Relaxed structures from a DFT study of an ordered monolayer of the phosphonic acid C10H6F17O3P (R-PO(OH)2 → RPO3H* + H*, R = 1H,1H,2H,2H-perfluorodecyl, H* on a surface anion) on bare AlN(10-10)

They can include metastable forms, forms that only their symmetry keeps from distorting, and reference structures, such as a clean host or a free molecule. Many lattices were held, and may come from another functional. Learned potentials proposed many of the starting structures, and made any amorphous part.

A slab (16 Al, 10 C, 17 F, 6 H, 16 N, 3 O and 1 P atoms), relaxed in rev-vdW-DF2 with the first 16 atoms held:
69
Lattice="-5.0804 2.9243 0 -0.3952 -5.8486 0 0 0 42" pbc="T T F"
N -4.994 -0.531 1
N -2.256 0.931 1
Al -4.17 -2.074 1.201
Al -1.432 -0.612 1.201
Al -1.557 -3.671 1.763
N -2.452 -1.996 1.84
Al -3.9 0.716 1.763
N -4.794 2.39 1.84
N -1.293 -4.165 3.64
N -3.636 0.221 3.64
Al -0.405 -5.829 3.68
Al -2.747 -1.443 3.68
Al -2.936 -4.384 4.512
Al -0.198 -2.921 4.512
N -3.832 -2.706 4.535
N -1.094 -1.244 4.535
Al -4.113 -2.182 6.343
Al -1.376 -0.719 6.343
N -5.005 -0.506 6.332
N -2.273 0.955 6.333
Al -1.574 -3.641 7.224
N -4.805 2.407 7.239
N -2.471 -1.959 7.259
Al -3.91 0.728 7.253
Al -0.411 -5.826 9.021
N -1.295 -4.163 9.003
Al -2.749 -1.436 9.068
N -3.639 0.223 9.088
Al -2.918 -4.371 9.946
N -3.834 -2.722 9.89
N -1.08 -1.26 9.9
Al -0.218 -2.938 9.963
H -4.057 -2.523 10.887
H -1.109 -0.955 10.897
O -2.482 -4.644 11.621
O -5.282 -0.565 11.633
P -1.098 -4.557 12.385
O -0.031 -0.049 12.435
H -1.572 -2.714 13.793
H -3.259 1.647 13.846
C -1.505 -3.801 13.971
C -2.821 -4.337 14.556
H -0.658 -3.975 14.655
H -2.344 0.44 14.803
F -3.337 -2.231 15.543
F -5.12 2.04 15.679
C -3.16 -3.579 15.824
C -4.07 1.762 16.523
F -3.976 0.402 16.649
F -2.118 -3.664 16.722
F -4.874 -2.116 17.782
F -1.667 -0.816 17.816
C -4.374 2.38 17.932
C -0.6 -1.081 18.627
F -3.717 -3.744 18.757
F -0.478 -2.429 18.781
F -1.404 -4.947 19.892
F -3.254 -0.715 19.956
C -0.881 -0.447 20.04
C -2.176 -0.992 20.748
F -2.071 -2.344 20.891
F -4.894 2.219 20.853
F -4.844 -0.665 22.134
F -2.565 0.97 22.064
C -2.446 -0.383 22.166
C -3.742 -0.912 22.873
F -1.397 -0.675 22.993
F -3.66 -2.239 23.11
F -3.866 -0.269 24.058

A slab (16 Al, 10 C, 17 F, 6 H, 16 N, 3 O and 1 P atoms), relaxed in rev-vdW-DF2 with the first 16 atoms held:
69
Lattice="5.4756 2.9243 0 -2.3426 4.3864 0 0 0 42" pbc="T T F"
N 0.482 2.393 1
N 3.22 3.856 1
Al 1.306 0.851 1.201
Al 4.044 2.313 1.201
Al -1.162 2.178 1.763
Al 1.576 3.64 1.763
N -2.057 3.853 1.84
N 0.681 5.315 1.84
N -0.898 1.683 3.64
N 1.839 3.146 3.64
Al -0.01 0.019 3.68
Al 2.728 1.481 3.68
Al 0.197 2.927 4.512
Al 2.935 4.389 4.512
N -0.699 4.605 4.535
N 2.039 6.067 4.535
Al 1.357 0.741 6.342
Al 4.107 2.209 6.343
N 0.46 2.414 6.332
N 3.215 3.887 6.334
Al 1.563 3.662 7.216
N 0.668 5.339 7.226
Al -1.174 2.203 7.261
N -2.073 3.885 7.271
Al 2.726 1.486 9.011
N 1.838 3.144 8.999
Al -0.015 0.032 9.077
N -0.902 1.695 9.094
Al 2.906 4.382 9.946
N -0.683 4.595 9.898
N 2.037 6.055 9.89
Al 0.223 2.942 9.96
H -0.706 4.91 10.891
H 1.782 6.228 10.888
O 0.656 2.63 11.637
O 2.893 3.887 11.628
P 2.048 2.78 12.379
O 0.45 5.86 12.383
H 0.75 4.043 13.903
H 2.912 5.237 13.877
C 1.674 3.455 14.005
C 2.805 4.353 14.525
H 3.771 3.823 14.551
H 1.493 2.605 14.684
F -1.945 4.018 15.749
C 2.488 4.817 15.932
F 1.266 5.469 15.958
F -0.689 2.292 16.358
C 3.557 5.799 16.516
F 2.387 3.731 16.771
F 1.243 1.043 17.899
C 3.37 6.188 18.025
F 2.133 6.747 18.163
F 0.199 3.709 18.432
C -1.035 4.263 18.602
F 3.429 5.043 18.765
F 2.066 2.399 20.046
C -1.221 4.59 20.132
F -0.123 0.733 20.312
F 1.087 5.096 20.516
C 2.177 1.215 20.715
F -1.126 3.427 20.84
C 2.019 1.507 22.248
F 2.984 3.722 22.207
F 0.773 2.009 22.486
F 1.971 6.442 22.742
C 3.053 2.53 22.835
F -0.172 4.733 22.952
F 2.76 2.717 24.145

A slab (16 Al, 10 C, 17 F, 6 H, 16 N, 3 O and 1 P atoms), relaxed in rev-vdW-DF2 with the first 16 atoms held:
69
Lattice="5.4756 2.9243 0 -2.3426 4.3864 0 0 0 42" pbc="T T F"
N 0.482 2.393 1
N 3.22 3.856 1
Al 1.306 0.851 1.201
Al 4.044 2.313 1.201
Al -1.162 2.178 1.763
Al 1.576 3.64 1.763
N -2.057 3.853 1.84
N 0.681 5.315 1.84
N -0.898 1.683 3.64
N 1.839 3.146 3.64
Al -0.01 0.019 3.68
Al 2.728 1.481 3.68
Al 0.197 2.927 4.512
Al 2.935 4.389 4.512
N -0.699 4.605 4.535
N 2.039 6.067 4.535
Al 1.369 0.746 6.342
Al 4.096 2.202 6.342
N 0.478 2.423 6.332
N 3.197 3.876 6.333
Al -1.173 2.2 7.217
N -2.069 3.876 7.225
Al 1.563 3.663 7.261
N 0.664 5.345 7.269
Al -0.01 0.021 9.011
N -0.895 1.681 9.001
Al 2.723 1.491 9.075
N 1.835 3.153 9.094
N -0.697 4.584 9.892
N 2.053 6.057 9.888
Al 0.172 2.912 9.958
Al 2.959 4.406 9.951
H -0.946 4.772 10.887
H 2.048 6.364 10.886
O 0.186 2.39 11.639
O 3.38 4.139 11.636
P 4.778 4.225 12.372
O 3.117 7.271 12.356
H -1.264 3.025 13.878
C -1.031 1.957 14.009
H 2.353 4.273 14.106
H -0.103 1.857 14.597
C 3.28 4.153 14.691
H 3.484 3.077 14.799
F 2.798 6.091 15.981
C 3.049 4.73 16.073
F 0.703 4.414 16.157
F 1.995 2.715 16.755
C 1.851 4.076 16.831
F 4.178 4.584 16.85
C 1.717 4.48 18.344
F -0.672 4.632 18.408
F 1.823 5.837 18.436
F 0.274 2.674 18.866
F 2.751 3.905 19.027
C 0.38 4.023 19.029
C 0.297 4.343 20.568
F 0.319 0.519 20.669
F 0.575 5.666 20.759
F -1.476 2.765 20.887
F 1.234 3.596 21.219
C -1.112 4.043 21.202
C -1.172 4.193 22.759
F 4.303 3.315 22.877
F 1.553 1.073 23.097
F 2.493 5.593 23.189
F -0.319 3.303 23.345
C 2.89 6.868 23.388
F 2.979 7.088 24.722

A slab (40 Al, 20 C, 34 F, 12 H, 40 N, 6 O and 2 P atoms), relaxed in rev-vdW-DF2 with the first 40 atoms held:
154
Lattice="-1.9475 10.235 0 -7.8182 1.4622 0 0 0 42" pbc="T T F"
N -2.256 0.931 1
N -7.336 3.856 1
N -4.598 5.318 1
N -1.861 6.78 1
N -6.941 9.704 1
Al -6.512 2.313 1.201
Al -3.774 3.775 1.201
Al -1.037 5.237 1.201
Al -6.117 8.161 1.201
Al -3.379 9.623 1.201
Al -1.162 2.178 1.763
N -4.794 2.39 1.84
N -2.057 3.852 1.84
Al -6.243 5.102 1.763
Al -3.505 6.564 1.763
N -7.137 6.777 1.84
N -4.399 8.239 1.84
Al -8.585 9.489 1.763
Al -5.847 10.951 1.763
N -9.48 11.163 1.84
N -0.898 1.683 3.64
N -5.979 4.608 3.64
N -3.241 6.07 3.64
N -8.321 8.994 3.64
N -5.583 10.456 3.64
Al -0.01 0.019 3.68
Al -5.09 2.944 3.68
Al -2.352 4.406 3.68
Al -7.433 7.33 3.68
Al -4.695 8.792 3.68
Al -2.541 1.465 4.512
N -6.175 1.681 4.535
N -3.437 3.143 4.535
Al -7.621 4.389 4.512
Al -4.884 5.851 4.512
N -8.517 6.067 4.535
Al -2.146 7.314 4.512
N -5.78 7.529 4.535
N -3.042 8.991 4.535
Al -7.226 10.238 4.512
N -2.279 0.945 6.322
Al -3.714 3.668 6.337
N -7.347 3.882 6.347
N -4.603 5.347 6.326
Al -8.788 6.595 6.346
N -1.86 6.807 6.334
Al -6.069 8.056 6.348
Al -3.325 9.508 6.341
N -6.969 9.725 6.336
Al -6.454 2.192 6.355
Al -3.932 0.746 7.226
Al -1.189 2.179 7.212
N -4.801 2.435 7.229
N -2.056 3.868 7.234
Al -6.236 5.137 7.224
Al -3.505 6.594 7.222
N -4.42 8.258 7.237
N -9.514 11.183 7.247
N -7.154 6.808 7.288
Al -8.6 9.515 7.276
N -0.935 1.655 9.048
Al -2.343 4.396 9.019
N -3.206 6.062 9.003
Al -4.716 8.812 9.021
N -5.615 10.459 9.007
Al -7.792 1.468 9.082
Al -5.109 2.9 9.063
N -5.934 4.623 9.053
Al -7.428 7.354 9.107
N -8.328 9.003 9.121
Al -7.606 4.357 9.727
Al -2.592 1.446 9.934
N -6.204 1.732 9.894
N -3.421 3.13 9.864
Al -4.822 5.862 9.945
N -8.473 5.987 9.938
N -5.746 7.501 9.909
N -3.059 8.978 9.891
Al -2.175 7.32 9.97
Al -7.27 10.362 9.991
H -3.476 3.41 10.863
H -0.964 4.677 10.93
H -5.782 7.833 10.894
H -3.277 9.178 10.89
O -2.584 0.967 11.623
O -4.403 5.495 11.614
O -6.741 9.911 11.621
O -2.194 6.786 11.651
O -2.242 4.344 12.324
P -3.009 5.638 12.366
P -5.374 10.099 12.387
O -4.618 8.805 12.466
H -5.599 1.727 13.247
H -5.417 6.878 13.566
C -3.408 6.217 14.035
H -7.927 10.385 13.966
C -5.798 10.848 13.984
C -5.327 1.032 14.06
H -3.181 1.478 14.124
H -3.002 7.236 14.129
H -5.352 5.22 14.244
C -4.92 6.23 14.302
F -7.546 2.944 14.728
H -2.88 5.558 14.743
H -5.565 10.11 14.767
F -7.187 7.942 15.053
F -1.968 9.605 15.338
C -5.622 1.714 15.38
F -4.968 2.936 15.445
C -7.147 1.982 15.624
F -7.384 5.816 15.657
C -5.21 6.784 15.679
F -4.597 8.013 15.844
C -6.739 6.988 15.942
F -7.093 11.188 16.425
F -1.58 2.328 16.481
F -4.705 5.949 16.655
F -8.99 8.795 16.815
F -3.909 10.44 17.001
C -7.523 2.426 17.083
C -1.223 1.308 17.317
F -1.561 5.2 17.283
F -6.771 3.519 17.403
C -7.117 7.432 17.398
C -8.639 7.756 17.631
F -6.398 8.552 17.699
F -7.199 1.401 17.925
F -3.552 2.928 18.225
F -6.755 6.427 18.248
F -3.135 7.919 18.519
F -3.756 0.799 18.839
C -1.56 1.741 18.797
C -3.091 1.965 19.077
F -0.895 2.904 19.056
C -8.983 8.155 19.117
F -3.38 5.806 19.162
C -2.691 6.962 19.385
F -8.281 9.283 19.428
F -1.116 0.779 19.657
F -8.586 7.146 19.946
F -5.386 3.716 20.039
F -5.077 8.574 20.308
C -3.429 2.397 20.546
F -5.705 1.608 20.576
C -4.945 2.699 20.809
C -3.017 7.441 20.842
F -2.732 3.522 20.874
F -5.229 6.498 21.018
C -4.541 7.653 21.138
F -2.393 8.63 21.08
F -3.071 1.392 21.399
F -2.562 6.514 21.736
F -5.084 3.053 22.109
F -4.665 8.097 22.411

A slab (40 Al, 20 C, 34 F, 12 H, 40 N, 6 O and 2 P atoms), relaxed in rev-vdW-DF2 with the first 40 atoms held:
154
Lattice="-13.2937 -1.4621 0 -0.3952 -5.8486 0 0 0 42" pbc="T T F"
N -5.389 -6.379 1
N -13.207 -4.917 1
N -2.651 -4.917 1
N -10.469 -3.455 1
N -7.731 -1.993 1
Al -12.383 -6.46 1.201
Al -9.645 -4.998 1.201
Al -6.907 -3.536 1.201
Al -4.17 -2.074 1.201
Al -1.432 -0.612 1.201
N -10.665 -6.383 1.84
Al -4.295 -5.133 1.763
N -7.927 -4.92 1.84
Al -12.113 -3.671 1.763
Al -1.557 -3.671 1.763
N -5.19 -3.458 1.84
Al -9.376 -2.209 1.763
N -13.008 -1.996 1.84
N -2.452 -1.996 1.84
Al -6.638 -0.747 1.763
N -4.031 -5.627 3.64
N -11.849 -4.165 3.64
N -1.293 -4.165 3.64
N -9.112 -2.703 3.64
N -6.374 -1.241 3.64
Al -10.961 -5.829 3.68
Al -0.405 -5.829 3.68
Al -8.223 -4.367 3.68
Al -5.485 -2.905 3.68
Al -2.747 -1.443 3.68
N -12.045 -7.092 4.535
Al -5.674 -5.846 4.512
N -9.308 -5.63 4.535
Al -2.936 -4.384 4.512
N -6.57 -4.168 4.535
Al -10.754 -2.921 4.512
Al -0.198 -2.921 4.512
N -3.832 -2.706 4.535
Al -8.017 -1.459 4.512
N -1.094 -1.244 4.535
Al -12.329 -6.561 6.343
N -5.409 -6.355 6.33
Al -9.578 -5.106 6.341
N -2.662 -4.903 6.329
Al -6.848 -3.648 6.343
N -10.479 -3.433 6.325
Al -4.115 -2.18 6.344
N -7.736 -1.967 6.327
N -13.227 -4.885 6.35
Al -1.372 -0.733 6.359
N -10.678 -6.351 7.237
Al -4.308 -5.113 7.23
Al -1.594 -3.655 7.241
Al -12.118 -3.63 7.224
N -5.209 -3.429 7.245
Al -9.382 -2.179 7.208
N -2.481 -1.981 7.247
N -7.936 -4.901 7.254
N -13.007 -1.955 7.255
Al -6.643 -0.731 7.254
Al -10.951 -5.85 9.035
N -4.039 -5.622 9.008
Al -8.224 -4.35 9.043
Al -5.473 -2.91 9.047
N -9.109 -2.691 8.985
N -11.83 -4.181 9.064
N -1.308 -4.187 9.088
Al -2.727 -1.425 9.081
N -6.37 -1.246 9.084
Al -0.037 -0.009 9.097
Al -0.271 -2.802 9.709
N -12.033 -7.11 9.908
N -9.293 -5.643 9.891
N -6.567 -4.18 9.905
Al -10.723 -2.922 9.922
N -3.821 -2.727 9.905
N -1.095 -1.255 9.88
Al -5.652 -5.845 9.957
Al -2.96 -4.426 9.995
Al -8.022 -1.477 9.95
H -12.055 -6.867 10.919
H -9.497 -5.397 10.879
H -6.653 -3.879 10.897
H -4.01 -2.461 10.89
O -5.204 -6.162 11.632
O -10.247 -3.295 11.575
O -8.036 -2.058 11.62
O -3.011 -4.895 11.694
P -9.408 -2.222 12.407
O -10.528 -6.762 12.526
P -4.369 -5.115 12.495
O -5.114 -3.838 12.726
H -10.318 -4.825 13.743
H -8.075 -3.665 13.725
F -12.077 -2.885 13.845
H -3.61 -1.234 13.838
C -8.989 -3.082 13.935
C -3.863 -6.001 14.002
H -2.78 -5.826 14.097
F -6.775 -5.94 14.529
C -10.064 -4.04 14.475
H -8.716 -2.321 14.681
F -12.918 -5.164 14.842
C -11.343 -3.363 14.916
C -4.546 -5.528 15.295
H -4.708 -4.438 15.274
H -9.647 -4.545 15.357
C -5.882 -6.193 15.554
F -5.354 -1.72 15.633
C -12.294 -4.316 15.721
F -11.064 -2.269 15.719
F -0.746 -1.223 15.792
H -3.899 -5.758 16.156
F -8.701 -6.506 16.299
F -2.133 -3.366 16.257
F -11.536 -5.068 16.579
C -13.387 -3.598 16.575
F -6.803 -4.37 16.763
C -6.527 -5.708 16.895
C -1.171 -3.106 17.198
C -7.835 -6.432 17.359
F -0.583 -4.282 17.552
F -12.768 -2.937 17.596
F -7.125 -1.849 17.749
F -5.594 -5.862 17.889
F -9.191 -4.589 18.029
F -4.182 -2.954 18.128
F -2.231 -1.209 18.151
F -10.019 -1.403 18.281
C -8.593 -5.706 18.537
C -1.864 -2.489 18.461
F -2.903 -4.597 18.892
C -3.139 -3.255 18.956
C -9.667 -6.623 19.237
F -7.692 -5.318 19.487
F -0.963 -2.463 19.486
F -11.264 -4.853 19.556
F -12.734 -6.98 19.841
F -8.598 -1.713 19.963
C -10.649 -5.879 20.209
F -5.922 -2.721 20.186
C -3.534 -2.9 20.431
F -3.482 -1.544 20.594
F -5.089 -4.705 20.654
C -11.783 -6.797 20.8
C -4.957 -3.376 20.863
F -9.914 -5.363 21.242
F -10.888 -2.167 21.157
F -2.644 -3.488 21.281
F -12.84 -4.908 21.853
C -12.488 -6.197 22.062
F -5.114 -3.126 22.184
F -13.604 -6.916 22.32
F -11.679 -6.26 23.142

A slab (40 Al, 20 C, 34 F, 12 H, 40 N, 6 O and 2 P atoms), relaxed in rev-vdW-DF2 with the first 40 atoms held:
154
Lattice="-1.9475 10.235 0 -7.8182 1.4622 0 0 0 42" pbc="T T F"
N -2.256 0.931 1
N -7.336 3.856 1
N -4.598 5.318 1
N -1.861 6.78 1
N -6.941 9.704 1
Al -6.512 2.313 1.201
Al -3.774 3.775 1.201
Al -1.037 5.237 1.201
Al -6.117 8.161 1.201
Al -3.379 9.623 1.201
Al -1.162 2.178 1.763
N -4.794 2.39 1.84
N -2.057 3.852 1.84
Al -6.243 5.102 1.763
Al -3.505 6.564 1.763
N -7.137 6.777 1.84
N -4.399 8.239 1.84
Al -8.585 9.489 1.763
Al -5.847 10.951 1.763
N -9.48 11.163 1.84
N -0.898 1.683 3.64
N -5.979 4.608 3.64
N -3.241 6.07 3.64
N -8.321 8.994 3.64
N -5.583 10.456 3.64
Al -0.01 0.019 3.68
Al -5.09 2.944 3.68
Al -2.352 4.406 3.68
Al -7.433 7.33 3.68
Al -4.695 8.792 3.68
Al -2.541 1.465 4.512
N -6.175 1.681 4.535
N -3.437 3.143 4.535
Al -7.621 4.389 4.512
Al -4.884 5.851 4.512
N -8.517 6.067 4.535
Al -2.146 7.314 4.512
N -5.78 7.529 4.535
N -3.042 8.991 4.535
Al -7.226 10.238 4.512
N -2.279 0.945 6.322
Al -3.712 3.67 6.336
N -7.346 3.882 6.346
N -4.602 5.349 6.325
Al -8.788 6.596 6.347
N -1.858 6.808 6.335
Al -6.069 8.056 6.349
Al -3.326 9.508 6.339
N -6.968 9.726 6.337
Al -6.452 2.193 6.354
Al -3.93 0.747 7.229
Al -1.19 2.181 7.21
N -4.797 2.436 7.226
N -2.056 3.869 7.236
Al -6.237 5.139 7.221
Al -3.502 6.594 7.223
N -4.419 8.258 7.237
N -9.513 11.181 7.239
N -7.156 6.809 7.291
Al -8.598 9.514 7.28
N -0.937 1.656 9.041
Al -2.339 4.389 9.025
N -5.93 4.626 9.045
N -3.198 6.058 9.004
Al -4.718 8.812 9.02
N -5.617 10.461 9.014
Al -7.797 1.47 9.065
Al -5.103 2.905 9.057
Al -7.427 7.354 9.113
N -8.325 9.006 9.132
Al -7.596 4.343 9.729
Al -2.583 1.438 9.943
N -6.215 1.747 9.875
N -3.418 3.121 9.877
Al -4.823 5.868 9.932
N -8.468 5.978 9.944
N -5.746 7.504 9.908
N -3.054 8.974 9.88
Al -2.174 7.316 9.978
Al -7.276 10.382 9.997
H -3.487 3.412 10.871
H -0.947 4.679 10.935
H -5.746 7.825 10.902
H -3.263 9.198 10.873
O -2.499 0.898 11.617
O -4.409 5.496 11.597
O -2.195 6.78 11.662
O -6.758 10.039 11.656
O -2.276 4.344 12.371
P -3.031 5.646 12.376
O -4.725 8.722 12.41
P -5.358 10.083 12.376
H -5.615 5.83 13.677
H -3.78 1.672 13.859
H -3.623 7.344 13.923
C -3.513 6.252 14.009
H -7.801 10.45 13.958
C -5.661 10.815 13.998
C -4.844 5.614 14.433
H -4.759 4.52 14.525
C -6.943 10.257 14.621
H -4.78 10.61 14.629
H -2.702 6.016 14.718
H -6.872 9.169 14.771
F -7.663 6.259 15.216
F -5.382 7.53 15.749
F -9.585 11.022 15.653
F -6.84 4.294 15.844
C -5.349 6.146 15.757
F -5.254 2.038 15.862
C -7.236 10.894 15.963
C -6.795 5.64 16.086
F -8.729 9.12 16.417
C -8.642 10.485 16.5
F -4.516 5.772 16.788
F -6.292 10.539 16.904
F -1.724 5.106 17.169
F -1.307 2.931 17.25
C -7.282 5.894 17.55
F -3.39 10.271 17.699
C -0.989 4.142 17.796
F -3.113 8.072 17.835
F -7.036 7.199 17.86
C -8.986 10.912 17.967
F -6.699 1.986 18.14
C -2.691 9.276 18.319
F -6.564 5.089 18.389
F -3.57 3.362 18.807
F -8.245 10.145 18.824
C -1.369 4.111 19.326
F -3.287 5.525 19.261
F -5.204 8.501 19.474
C -2.908 4.259 19.599
F -0.935 2.926 19.844
F -4.963 10.689 19.778
C -3.001 9.325 19.859
F -8.542 6.594 19.964
C -4.534 9.458 20.181
F -0.394 0.156 20.401
F -2.533 8.178 20.431
F -5.584 3.296 20.64
C -3.337 4.033 21.088
F -5.3 5.435 21.069
F -7.195 8.659 21.34
C -4.872 4.188 21.36
F -2.987 2.779 21.492
C -4.902 9.294 21.694
F -6.807 10.782 21.759
F -2.688 4.946 21.87
C -6.416 9.519 22.031
F -4.592 8.032 22.106
F -4.178 10.19 22.428
F -5.091 3.955 22.676
F -6.589 9.294 23.355

A slab (24 Al, 10 C, 17 F, 6 H, 24 N, 3 O and 1 P atoms), relaxed in rev-vdW-DF2 with the first 24 atoms held:
85
Lattice="8.2133 4.3864 0 -2.3426 4.3864 0 0 0 42" pbc="T T F"
N 0.482 2.393 1
N 3.22 3.856 1
N 5.958 5.318 1
Al 1.306 0.851 1.201
Al 4.044 2.313 1.201
Al 6.782 3.775 1.201
Al -1.162 2.178 1.763
Al 1.576 3.64 1.763
N -2.057 3.853 1.84
Al 4.313 5.102 1.763
N 0.681 5.315 1.84
N 3.419 6.777 1.84
N -0.898 1.683 3.64
N 1.839 3.146 3.64
N 4.577 4.608 3.64
Al -0.01 0.019 3.68
Al 2.728 1.481 3.68
Al 5.466 2.944 3.68
Al 0.197 2.927 4.512
Al 2.935 4.389 4.512
N -0.699 4.605 4.535
Al 5.672 5.851 4.512
N 2.039 6.067 4.535
N 4.776 7.529 4.535
Al 1.36 0.739 6.34
Al 4.107 2.207 6.34
N 0.467 2.414 6.324
N 3.213 3.88 6.324
Al 6.843 3.659 6.362
N 5.944 5.344 6.351
Al -1.165 2.212 7.236
Al 1.564 3.664 7.208
Al 4.287 5.123 7.238
N 0.67 5.337 7.219
N -2.062 3.888 7.259
N 3.393 6.801 7.261
Al 2.73 1.483 9.001
N 1.845 3.141 8.988
N -0.877 1.687 9.077
Al 5.505 2.945 9.105
Al 8.18 4.376 9.103
N 4.565 4.591 9.079
Al 5.618 5.956 9.744
Al 0.231 2.951 9.935
Al 2.902 4.371 9.947
N -0.679 4.596 9.879
N 2.038 6.041 9.885
N 4.784 7.517 9.922
H -0.705 4.893 10.877
H 1.807 6.235 10.881
O 0.651 2.666 11.619
O 2.927 3.839 11.625
P 2.035 2.766 12.378
O 0.389 5.823 12.419
H -0.451 3.741 13.647
H 1.965 4.556 13.907
C 1.685 3.497 14.001
F -0.107 1.105 14.082
F 5.726 6.693 14.436
C 0.224 3.454 14.465
H 2.36 3.027 14.733
C -0.203 2.115 15.024
H 0.084 4.194 15.268
F 6.109 4.189 15.532
C 6.531 6.532 15.536
F 3.713 5.544 15.789
F 0.623 1.75 16.073
C 6.025 5.287 16.342
F 6.399 7.631 16.342
F 4.077 3.059 16.898
C 4.544 5.4 16.865
F 1.724 4.463 17.232
F 6.835 5.117 17.427
C 4.046 4.164 17.705
F 4.451 6.505 17.66
C 2.589 4.305 18.279
F 2.148 1.953 18.382
F -0.258 3.363 18.698
F 4.891 3.98 18.758
C 2.099 3.087 19.137
F 2.535 5.41 19.077
C 0.639 3.207 19.692
F 2.92 2.943 20.218
F 0.351 2.066 20.36
F 0.532 4.246 20.55

A slab (24 Al, 10 C, 17 F, 6 H, 24 N, 3 O and 1 P atoms), relaxed in rev-vdW-DF2 with the first 24 atoms held:
85
Lattice="8.2133 4.3864 0 -2.3426 4.3864 0 0 0 42" pbc="T T F"
N 0.482 2.393 1
N 3.22 3.856 1
N 5.958 5.318 1
Al 1.306 0.851 1.201
Al 4.044 2.313 1.201
Al 6.782 3.775 1.201
Al -1.162 2.178 1.763
Al 1.576 3.64 1.763
N -2.057 3.853 1.84
Al 4.313 5.102 1.763
N 0.681 5.315 1.84
N 3.419 6.777 1.84
N -0.898 1.683 3.64
N 1.839 3.146 3.64
N 4.577 4.608 3.64
Al -0.01 0.019 3.68
Al 2.728 1.481 3.68
Al 5.466 2.944 3.68
Al 0.197 2.927 4.512
Al 2.935 4.389 4.512
N -0.699 4.605 4.535
Al 5.672 5.851 4.512
N 2.039 6.067 4.535
N 4.776 7.529 4.535
Al 1.359 0.739 6.341
Al 4.106 2.206 6.34
N 0.465 2.413 6.324
N 3.21 3.879 6.324
Al 6.846 3.661 6.363
N 5.949 5.346 6.352
Al -1.161 2.213 7.245
Al 1.56 3.662 7.208
Al 4.29 5.125 7.229
N 0.669 5.336 7.219
N -2.061 3.89 7.267
N 3.394 6.802 7.255
Al 2.725 1.48 9.001
N 1.835 3.136 8.988
N -0.871 1.69 9.094
Al 5.505 2.947 9.097
Al 8.183 4.376 9.112
N 4.569 4.594 9.064
Al 5.616 5.956 9.741
Al 2.902 4.374 9.913
N -0.676 4.595 9.897
N 2.038 6.043 9.87
N 4.78 7.516 9.923
Al 0.237 2.951 9.973
H -0.704 4.901 10.892
H 1.808 6.23 10.868
O 2.946 3.842 11.579
O 0.671 2.679 11.667
P 2.078 2.79 12.386
O 0.432 5.846 12.423
H 3.248 5.145 13.536
C 1.861 3.559 14.015
H 0.977 4.213 13.974
H 4.022 3.729 14.28
C 3.129 4.373 14.311
H 1.706 2.757 14.755
F 4.361 6.945 14.805
F 5.507 5.159 15.46
C 3.141 5.088 15.643
F 2.047 5.927 15.77
C 4.439 5.963 15.766
F 5.728 8.645 16.33
F -1.15 2.519 16.663
F 3.093 4.207 16.699
C 4.727 6.638 17.149
C 5.986 7.59 17.155
F 3.635 7.372 17.51
F 1.555 1.343 17.691
F 4.919 5.649 18.069
F 0.506 3.992 18.168
C -1.837 3.76 18.574
C -0.581 4.71 18.575
F 3.536 2.662 19.09
F 7.654 4.45 19.078
F 6.648 7.09 19.392
F 2.151 5.246 19.911
C -0.257 5.346 19.972
C 1.113 6.1 20.045
F 1.11 1.861 20.282
F -0.235 4.376 20.932
F 3.544 2.309 21.259

A slab (24 Al, 10 C, 17 F, 6 H, 24 N, 3 O and 1 P atoms), relaxed in rev-vdW-DF2 with the first 24 atoms held:
85
Lattice="8.2133 4.3864 0 -2.3426 4.3864 0 0 0 42" pbc="T T F"
N 0.482 2.393 1
N 3.22 3.856 1
N 5.958 5.318 1
Al 1.306 0.851 1.201
Al 4.044 2.313 1.201
Al 6.782 3.775 1.201
Al -1.162 2.178 1.763
Al 1.576 3.64 1.763
N -2.057 3.853 1.84
Al 4.313 5.102 1.763
N 0.681 5.315 1.84
N 3.419 6.777 1.84
N -0.898 1.683 3.64
N 1.839 3.146 3.64
N 4.577 4.608 3.64
Al -0.01 0.019 3.68
Al 2.728 1.481 3.68
Al 5.466 2.944 3.68
Al 0.197 2.927 4.512
Al 2.935 4.389 4.512
N -0.699 4.605 4.535
Al 5.672 5.851 4.512
N 2.039 6.067 4.535
N 4.776 7.529 4.535
Al 4.097 2.201 6.34
Al 6.845 3.668 6.34
N 3.204 3.876 6.325
N 5.95 5.341 6.324
Al 1.366 0.735 6.362
N 0.467 2.418 6.351
Al 1.571 3.673 7.236
Al 4.302 5.126 7.21
Al 7.024 6.584 7.241
N 3.408 6.798 7.218
N 0.674 5.35 7.257
N 6.13 8.263 7.261
Al 5.468 2.943 9
N 4.583 4.602 8.991
Al 0.029 0.019 9.106
Al 2.703 1.45 9.101
N 1.859 3.147 9.075
N 7.301 6.052 9.083
Al 0.142 3.03 9.746
Al 2.965 4.413 9.932
N -0.692 4.592 9.922
N 2.056 6.057 9.872
N 4.776 7.501 9.884
Al 5.638 5.831 9.954
H 2.04 6.352 10.871
H 4.54 7.694 10.879
O 3.383 4.147 11.619
O 5.66 5.304 11.639
P 4.769 4.213 12.367
O 3.116 7.264 12.363
H 2.422 5.499 13.712
F 2.071 2.899 13.778
C 4.466 4.848 14.041
H 4.915 5.852 14.059
C 3.008 4.996 14.493
H 5.042 4.214 14.734
F 0.27 4.837 14.699
F -0.982 2.73 14.841
C 2.309 3.706 14.877
H 2.983 5.645 15.384
C 0.931 3.997 15.544
F 0.668 1.618 15.789
C -0.035 2.777 15.831
F 3.072 2.973 15.767
F 5.189 6.763 16.567
F 1.184 4.65 16.727
F 6.554 5.024 16.777
C -0.776 2.825 17.219
C 6.212 6.234 17.308
F -1.247 4.08 17.455
F 4.106 4.429 17.911
F 0.121 2.492 18.195
F 3.364 6.447 18.472
C 4.224 5.446 18.816
C 5.69 5.996 18.773
F 6.514 5.098 19.386
F 5.731 7.17 19.465
F 2.444 4.606 20.136
C 3.762 4.896 20.205
F 4.432 3.771 20.535
F 3.958 5.823 21.17
